crystal, space group, system, method, remark, ΔE (vs. R3m phase) [meV/atom]
silver indium telluride (AgInTe₂), P4/mmm, -, PET-MAD-S 1.6 (machine-learned potential), -, 88.55
6H-silicon carbide, -, -, MEAM (force field), -, -1.14
ordered Si₀.₅Sn₀.₅, F4̄3m, -, DFT (PBEsol), -, -2.20
4H-zinc sulphide, -, started as P63mc, DFT (PBE), -, 0.54
germanium telluride (GeTe), F4̄3m, -, DFT (PBEsol), -, 342.0
ordered In₀.₅Ga₀.₅O, P6₃/mmc, -, MACE-MPA-0 (machine-learned potential), doubtful: it includes the strain energy of another functional's geometry, -91.79
h-boron nitride, -, -, DFT (PBE), doubtful: it includes the strain energy of another functional's geometry, 0.25
InSe, P63/mmc, -, PBEsol+D3(BJ), doubtful: it includes the strain energy of another functional's geometry, 11.19
tetragonal BTO, -, -, r2SCAN meta-GGA, doubtful: it includes the strain energy of another functional's geometry, 1.88
germanium selenide (GeSe), P6₃/mmc, -, LDA (VWN), doubtful: it includes the strain energy of another functional's geometry, 83.67
CaBi2O4, Cmcm, -, CHGNet 0.3.0 (machine-learned potential), -, 25.43
rhenium ditelluride (ReTe₂), P6₃/mmc, -, MACE-MPA-0 (machine-learned potential), doubtful: it includes the strain energy of another functional's geometry, -3.82